Relaxed structures from a DFT study of Se on As's site at the As core of the Lomer edge dislocation in GaAs (F-43m)

They can include metastable forms and reference structures, such as a clean host or a free molecule. Learned potentials proposed many of the starting structures, and made any amorphous part.

The defect in the dipole's cell (As279Ga280Se, charge -1), relaxed in r2SCAN:
560
Lattice="19.9079 -20.1493 -2.0116 19.9108 20.1493 1.9971 0 0 16.0337" pbc="T T T"
As 18.094 -16.486 -0.017
As 22.085 -16.541 -0.008
Ga 24.44 -12.279 -0.009
Ga 20.457 -12.227 -0.003
Ga 16.551 -12.138 -0.006
Ga 12.634 -11.982 -0.005
As 26.514 -10.892 -0.012
As 22.467 -10.799 -0.007
As 10.618 -10.675 -0.004
As 14.64 -10.678 -0.006
As 18.537 -10.748 -0.007
Ga 8.633 -6.675 -0.003
Ga 12.601 -6.674 -0.005
Ga 16.503 -6.561 -0.006
Ga 20.377 -6.47 -0.008
Ga 24.391 -6.463 -0.009
Ga 28.478 -6.4 -0.011
Ga 32.546 -6.406 -0.013
As 10.616 -5.363 -0.004
As 6.727 -5.223 -0.003
As 14.506 -5.224 -0.005
As 18.36 -5.035 -0.007
As 22.326 -5.024 -0.009
As 26.368 -4.978 -0.008
As 34.665 -4.994 -0.016
As 30.513 -4.883 -0.011
Ga 9.4 -1.239 -0.004
Ga 11.835 -1.238 -0.004
Ga 37.066 -0.857 -0.017
Ga 5.56 -0.824 -0.002
Ga 15.684 -0.821 -0.006
Ga 1.593 -0.741 0
Ga 19.697 -0.738 -0.007
Ga 23.736 -0.696 -0.007
Ga 27.795 -0.627 -0.011
Ga 33.217 -0.644 -0.011
Ga 19.997 -17.928 0.064
As 19.564 -19.403 1.994
Ga 18.319 -15.076 2.002
Ga 22.272 -15.122 2.009
As 20.347 -13.651 1.998
As 24.357 -13.733 1.995
As 16.483 -13.521 1.994
Ga 18.536 -9.354 1.998
Ga 22.468 -9.354 1.998
Ga 26.505 -9.404 1.993
Ga 10.617 -9.333 2
Ga 14.63 -9.332 1.999
As 8.607 -8.017 2.001
As 12.626 -8.017 1.999
As 16.581 -7.931 1.998
As 20.477 -7.895 1.997
As 24.475 -7.925 1.996
As 28.505 -7.894 1.994
Ga 10.616 -4.031 2
Ga 6.845 -3.862 2.001
Ga 14.39 -3.862 1.999
Ga 18.167 -3.621 1.998
Ga 22.137 -3.591 1.995
Ga 34.766 -3.552 1.999
Ga 26.23 -3.519 1.997
Ga 30.506 -3.383 1.995
As 8.792 -2.512 2.001
As 12.44 -2.515 2
As 5.121 -2.21 2.003
As 16.114 -2.213 1.998
As 36.958 -2.164 2.033
As 20.052 -2.144 1.997
As 24.064 -2.117 1.998
As 28.216 -2.014 1.994
As 32.805 -2.02 1.998
Ga 8.197 1.909 2.002
Ga 13.055 1.907 1.999
Ga 4.082 2.105 2.016
Ga 17.182 2.1 1.997
Ga 21.196 2.148 1.998
Ga 25.114 2.215 1.995
Ga 35.957 2.214 2.009
Ga 28.793 2.673 1.997
Ga 32.266 2.667 1.992
As 10.62 3.102 2
As 6.256 3.471 2.003
As 14.994 3.466 1.999
As 19.1 3.585 1.999
As 23.06 3.655 1.996
As 26.771 3.932 1.996
As 34.292 3.926 1.989
As 30.533 4.269 1.993
Ga 8.603 7.714 2.001
Ga 12.632 7.711 2
Ga 16.708 7.859 1.999
Ga 20.695 7.908 1.996
Ga 24.596 8.008 1.996
Ga 28.512 8.168 1.994
As 10.617 9.233 2
As 14.63 9.253 2.001
As 18.681 9.341 1.997
As 22.608 9.398 1.996
As 26.504 9.472 1.995
Ga 24.641 13.59 1.995
Ga 16.739 13.673 1.999
Ga 20.769 13.672 1.997
As 18.811 15.115 1.998
As 22.78 15.119 1.995
Ga 19.958 -17.986 4.004
As 22.055 -16.559 4
As 18.092 -16.486 4.003
Ga 24.439 -12.281 4
Ga 20.456 -12.231 4.004
Ga 16.552 -12.142 4
Ga 12.634 -11.982 4.003
As 26.513 -10.893 3.997
As 22.466 -10.801 4.001
As 10.618 -10.675 4.004
As 14.642 -10.681 4.001
As 18.536 -10.75 4.001
Ga 8.633 -6.675 4.005
Ga 12.601 -6.675 4.004
Ga 16.502 -6.561 4.003
Ga 20.377 -6.47 4.001
Ga 24.392 -6.463 4
Ga 28.48 -6.399 3.999
Ga 32.55 -6.404 4.001
As 10.616 -5.363 4.005
As 6.727 -5.222 4.005
As 14.506 -5.224 4.003
As 18.36 -5.035 4.002
As 22.326 -5.024 4
As 26.369 -4.979 4.001
As 34.668 -4.994 4.005
As 30.515 -4.883 4
Ga 9.404 -1.239 4.005
Ga 11.838 -1.239 4.005
Ga 5.564 -0.82 4.009
Ga 15.684 -0.821 4.003
Ga 1.557 -0.731 4.018
Ga 19.697 -0.738 4.001
Ga 23.737 -0.696 4.002
Ga 37.304 -0.685 4.003
Ga 27.797 -0.626 3.998
Ga 33.244 -0.633 4
As 7.757 0.53 4.006
As 13.485 0.527 4.004
As 3.691 0.702 4.013
As 17.557 0.698 4.001
As 21.591 0.748 4.002
As 25.614 0.837 3.999
As 35.435 0.844 4.003
As 29.281 1.335 4
As 31.771 1.333 3.996
Ga 10.62 4.629 4.005
Ga 6.413 4.914 4.01
Ga 14.832 4.908 4.003
Ga 18.885 5.007 4.003
Ga 22.841 5.065 4
Ga 26.68 5.303 4
Ga 34.378 5.3 3.995
Ga 30.529 5.569 3.997
As 8.588 6.21 4.005
As 12.652 6.207 4.004
As 16.797 6.408 4.004
As 20.806 6.488 4.001
As 24.665 6.633 4.001
As 28.519 6.834 3.998
As 32.54 6.833 3.996
Ga 10.612 10.738 4.005
Ga 14.632 10.74 4.006
Ga 18.677 10.786 4.001
Ga 22.609 10.791 4.001
Ga 26.514 10.818 3.999
As 16.666 12.218 4.004
As 24.561 12.22 3.998
As 12.628 12.252 4.006
As 20.666 12.251 4.002
Ga 19.006 16.543 3.997
Ga 22.974 16.541 3.993
As 21.078 18.029 4.001
As 19.558 -19.398 6.003
Ga 18.314 -15.074 6.007
Ga 22.266 -15.131 6.002
As 20.345 -13.653 6.006
As 24.352 -13.737 6.002
As 16.48 -13.517 6.005
Ga 18.536 -9.355 6.005
Ga 22.468 -9.355 6.005
Ga 26.505 -9.404 6.001
Ga 10.618 -9.333 6.008
Ga 14.632 -9.335 6.007
As 8.607 -8.017 6.009
As 12.627 -8.018 6.007
As 16.581 -7.931 6.006
As 20.476 -7.896 6.005
As 24.475 -7.925 6.004
As 28.505 -7.894 6.002
Ga 10.618 -4.031 6.009
Ga 6.847 -3.862 6.01
Ga 14.392 -3.862 6.007
Ga 18.168 -3.621 6.006
Ga 22.139 -3.591 6.004
Ga 26.233 -3.518 6.005
Ga 34.806 -3.518 5.999
Ga 30.518 -3.378 6.002
As 8.794 -2.512 6.009
As 12.442 -2.515 6.009
As 5.124 -2.211 6.011
As 16.115 -2.213 6.007
As 20.054 -2.144 6.005
As 24.065 -2.117 6.006
As 36.986 -2.117 5.998
As 28.221 -2.014 6.002
As 32.819 -2.015 6.004
Ga 8.194 1.911 6.011
Ga 13.055 1.908 6.008
Ga 4.068 2.108 6.017
Ga 17.182 2.1 6.005
Ga 21.196 2.148 6.007
Ga 25.114 2.215 6.004
Ga 35.951 2.22 6.006
Ga 28.793 2.673 6.005
Ga 32.263 2.671 6
As 10.62 3.102 6.009
As 6.251 3.469 6.011
As 14.994 3.466 6.007
As 19.1 3.585 6.008
As 23.06 3.655 6.004
As 26.77 3.931 6.004
As 34.287 3.929 5.999
As 30.529 4.271 6.002
Ga 8.603 7.715 6.01
Ga 12.632 7.711 6.009
Ga 16.709 7.86 6.008
Ga 20.695 7.908 6.005
Ga 24.596 8.009 6.005
Ga 28.512 8.168 6.002
As 10.617 9.233 6.009
As 14.631 9.253 6.01
As 18.682 9.342 6.006
As 22.608 9.399 6.005
As 26.504 9.472 6.003
Ga 24.638 13.595 5.999
Ga 16.747 13.68 6.007
Ga 20.768 13.677 6.005
As 18.817 15.124 6.009
As 22.778 15.125 5.999
Ga 19.958 -17.986 8.002
As 22.055 -16.559 8.004
As 18.092 -16.486 8.01
Ga 24.439 -12.282 8.004
Ga 20.456 -12.231 8.008
Ga 16.552 -12.142 8.01
Ga 12.633 -11.982 8.013
As 26.513 -10.894 8.004
As 22.466 -10.801 8.009
As 10.617 -10.675 8.013
As 14.641 -10.68 8.012
As 18.536 -10.75 8.01
Ga 8.634 -6.676 8.014
Ga 12.602 -6.675 8.011
Ga 16.503 -6.561 8.011
Ga 20.377 -6.47 8.008
Ga 24.393 -6.463 8.007
Ga 28.482 -6.397 8.006
Ga 32.559 -6.394 8.004
As 10.617 -5.364 8.012
As 6.728 -5.224 8.014
As 14.507 -5.224 8.011
As 18.361 -5.035 8.01
As 22.327 -5.024 8.008
As 26.37 -4.978 8.009
As 34.679 -4.979 8.001
As 30.519 -4.88 8.005
Ga 9.404 -1.238 8.013
Ga 11.838 -1.239 8.013
Ga 5.561 -0.818 8.014
Ga 15.684 -0.821 8.011
Ga 1.547 -0.73 8.017
Ga 19.697 -0.738 8.009
Ga 23.737 -0.696 8.01
Ga 37.317 -0.69 8
Ga 27.799 -0.626 8.006
Ga 33.253 -0.627 8.006
As 7.756 0.53 8.014
As 13.486 0.527 8.012
As 3.686 0.701 8.017
As 17.557 0.697 8.009
As 21.591 0.748 8.011
As 25.615 0.836 8.007
As 35.443 0.842 8.005
As 29.282 1.335 8.009
As 31.771 1.333 8.002
Ga 10.62 4.629 8.013
Ga 6.411 4.914 8.014
Ga 14.832 4.908 8.011
Ga 18.886 5.007 8.012
Ga 22.841 5.065 8.009
Ga 26.68 5.303 8.008
Ga 34.376 5.303 8.003
Ga 30.527 5.571 8.006
As 8.587 6.209 8.013
As 12.652 6.207 8.013
As 16.797 6.408 8.012
As 20.806 6.489 8.009
As 24.665 6.633 8.009
As 28.518 6.835 8.007
As 32.537 6.834 8.005
Ga 10.613 10.738 8.014
Ga 14.636 10.743 8.014
Ga 18.678 10.788 8.01
Ga 22.609 10.794 8.009
Ga 26.513 10.819 8.006
As 16.669 12.221 8.012
As 24.561 12.224 8.005
As 12.631 12.253 8.016
As 20.667 12.254 8.01
Ga 22.982 16.531 8.009
Ga 19.007 16.56 8.012
As 21.094 18.01 8.012
As 19.564 -19.403 10.011
Ga 18.318 -15.076 10.012
Ga 22.271 -15.122 9.995
As 20.346 -13.651 10.014
As 24.357 -13.734 10.008
As 16.483 -13.52 10.017
Ga 18.536 -9.354 10.013
Ga 22.468 -9.354 10.012
Ga 26.505 -9.404 10.008
Ga 10.617 -9.332 10.017
Ga 14.63 -9.332 10.015
As 8.607 -8.017 10.018
As 12.626 -8.017 10.016
As 16.581 -7.931 10.015
As 20.477 -7.895 10.013
As 24.476 -7.925 10.012
As 28.505 -7.894 10.008
Ga 10.618 -4.031 10.017
Ga 6.847 -3.862 10.017
Ga 14.392 -3.862 10.016
Ga 18.168 -3.621 10.014
Ga 22.139 -3.591 10.012
Ga 26.233 -3.518 10.013
Ga 34.805 -3.517 10.004
Ga 30.517 -3.377 10.009
As 8.794 -2.513 10.016
As 12.442 -2.515 10.017
As 5.124 -2.211 10.018
As 16.115 -2.213 10.015
As 20.053 -2.144 10.013
As 24.065 -2.117 10.014
As 36.986 -2.117 10.002
As 28.22 -2.014 10.01
As 32.819 -2.015 10.008
Ga 8.194 1.911 10.017
Ga 13.055 1.907 10.016
Ga 4.068 2.108 10.016
Ga 17.182 2.1 10.014
Ga 21.196 2.148 10.015
Ga 25.114 2.215 10.011
Ga 35.951 2.22 10.004
Ga 28.792 2.673 10.013
Ga 32.263 2.671 10.005
As 10.62 3.102 10.017
As 6.251 3.469 10.017
As 14.994 3.466 10.015
As 19.1 3.585 10.016
As 23.06 3.655 10.013
As 26.77 3.931 10.012
As 34.287 3.929 10.007
As 30.529 4.27 10.01
Ga 8.603 7.714 10.016
Ga 12.633 7.711 10.017
Ga 16.71 7.86 10.016
Ga 20.695 7.909 10.013
Ga 24.596 8.01 10.013
Ga 28.511 8.17 10.011
As 10.617 9.232 10.017
As 14.632 9.253 10.018
As 18.682 9.343 10.014
As 22.609 9.4 10.013
As 26.502 9.475 10.012
Ga 24.642 13.589 10.012
Ga 16.749 13.684 10.016
Ga 20.768 13.679 10.014
As 18.817 15.127 10.015
As 22.784 15.117 10.012
Ga 19.996 -17.928 11.941
As 18.093 -16.485 12.03
As 22.085 -16.541 12.012
Ga 24.439 -12.28 12.012
Ga 20.457 -12.227 12.015
Ga 16.551 -12.137 12.017
Ga 12.634 -11.982 12.02
As 26.514 -10.892 12.012
As 22.467 -10.799 12.017
As 10.618 -10.675 12.021
As 14.64 -10.678 12.019
As 18.537 -10.748 12.017
Ga 8.633 -6.675 12.022
Ga 12.601 -6.674 12.02
Ga 16.503 -6.561 12.019
Ga 20.377 -6.47 12.017
Ga 24.392 -6.463 12.016
Ga 28.479 -6.399 12.013
Ga 32.55 -6.404 12.008
As 10.616 -5.363 12.021
As 6.727 -5.222 12.022
As 14.506 -5.223 12.02
As 18.36 -5.035 12.018
As 22.327 -5.024 12.016
As 26.369 -4.979 12.017
As 34.668 -4.994 11.997
As 30.515 -4.883 12.011
Ga 9.404 -1.239 12.02
Ga 11.838 -1.24 12.021
Ga 5.564 -0.82 12.02
Ga 15.684 -0.821 12.019
Ga 1.558 -0.731 12.016
Ga 19.697 -0.738 12.018
Ga 23.737 -0.696 12.018
Ga 37.304 -0.684 11.997
Ga 27.797 -0.626 12.014
Ga 33.243 -0.633 12.012
As 7.757 0.53 12.021
As 13.485 0.527 12.02
As 3.691 0.702 12.02
As 17.557 0.697 12.018
As 21.591 0.748 12.019
As 25.614 0.837 12.016
As 35.435 0.844 12.007
As 29.281 1.335 12.017
As 31.77 1.333 12.009
Ga 10.62 4.628 12.021
Ga 6.413 4.913 12.019
Ga 14.832 4.908 12.02
Ga 18.886 5.007 12.02
Ga 22.841 5.065 12.017
Ga 26.68 5.303 12.016
Ga 34.377 5.3 12.011
Ga 30.528 5.57 12.014
As 8.588 6.209 12.021
As 12.652 6.206 12.021
As 16.797 6.408 12.02
As 20.806 6.489 12.017
As 24.665 6.633 12.017
As 28.519 6.835 12.015
As 32.539 6.833 12.014
Ga 10.613 10.738 12.019
Ga 14.636 10.743 12.021
Ga 18.678 10.788 12.018
Ga 22.609 10.793 12.018
Ga 26.513 10.82 12.017
As 16.669 12.221 12.019
As 24.56 12.224 12.019
As 12.63 12.253 12.017
As 20.667 12.254 12.018
Ga 22.982 16.531 12.016
Ga 19.007 16.56 12.019
As 21.094 18.01 12.017
Se 19.562 -19.36 14.019
Ga 18.32 -15.061 14.023
Ga 22.272 -15.114 14.019
As 24.359 -13.731 14.018
As 20.349 -13.645 14.023
As 16.48 -13.514 14.022
Ga 18.537 -9.354 14.022
Ga 22.468 -9.354 14.022
Ga 26.505 -9.404 14.017
Ga 10.617 -9.333 14.025
Ga 14.63 -9.332 14.024
As 8.607 -8.017 14.026
As 12.626 -8.016 14.024
As 16.581 -7.931 14.023
As 20.477 -7.895 14.022
As 24.475 -7.925 14.02
As 28.504 -7.894 14.017
Ga 10.616 -4.03 14.025
Ga 6.845 -3.862 14.027
Ga 14.39 -3.862 14.025
Ga 18.167 -3.621 14.023
Ga 22.137 -3.591 14.02
Ga 34.767 -3.552 14.004
Ga 26.23 -3.519 14.021
Ga 30.506 -3.383 14.016
As 8.792 -2.511 14.025
As 12.44 -2.514 14.026
As 5.121 -2.21 14.026
As 16.114 -2.213 14.023
As 36.958 -2.165 13.965
As 20.053 -2.143 14.022
As 24.064 -2.117 14.023
As 28.217 -2.014 14.018
As 32.805 -2.02 14.014
Ga 8.197 1.909 14.025
Ga 13.055 1.907 14.024
Ga 4.082 2.105 14.017
Ga 17.182 2.1 14.022
Ga 21.196 2.149 14.023
Ga 25.114 2.215 14.02
Ga 35.956 2.214 14.001
Ga 28.793 2.674 14.021
Ga 32.266 2.668 14.012
As 10.62 3.102 14.025
As 6.256 3.471 14.026
As 14.994 3.466 14.024
As 19.1 3.585 14.024
As 23.06 3.655 14.021
As 26.771 3.932 14.02
As 34.292 3.926 14.016
As 30.532 4.269 14.018
Ga 8.603 7.714 14.025
Ga 12.632 7.711 14.025
Ga 16.709 7.86 14.024
Ga 20.695 7.908 14.021
Ga 24.596 8.009 14.021
Ga 28.512 8.168 14.019
As 10.617 9.233 14.024
As 14.631 9.253 14.025
As 18.682 9.342 14.022
As 22.608 9.399 14.021
As 26.504 9.472 14.02
Ga 24.638 13.595 14.024
Ga 16.747 13.68 14.024
Ga 20.768 13.677 14.022
As 18.817 15.124 14.021
As 22.778 15.126 14.026
As 7.752 0.531 16.031
As 13.484 0.527 16.029
As 3.692 0.715 16.034
As 17.556 0.698 16.026
As 21.59 0.748 16.027
As 25.614 0.837 16.024
As 35.416 0.87 16.022
As 29.278 1.335 16.026
As 31.766 1.335 16.019
Ga 10.62 4.629 16.03
Ga 6.413 4.913 16.031
Ga 14.832 4.908 16.028
Ga 18.885 5.007 16.028
Ga 22.841 5.065 16.025
Ga 26.68 5.303 16.025
Ga 34.378 5.301 16.02
Ga 30.529 5.569 16.022
As 8.588 6.21 16.03
As 12.652 6.207 16.029
As 16.797 6.408 16.029
As 20.806 6.488 16.026
As 24.665 6.633 16.026
As 28.52 6.834 16.023
As 32.54 6.833 16.022
Ga 10.612 10.737 16.028
Ga 14.632 10.74 16.029
Ga 18.677 10.786 16.027
Ga 22.609 10.791 16.026
Ga 26.514 10.818 16.024
As 16.666 12.218 16.027
As 24.561 12.221 16.025
As 12.628 12.252 16.027
As 20.666 12.251 16.025
Ga 19.006 16.542 16.033
Ga 22.974 16.541 16.032
As 21.078 18.029 16.028
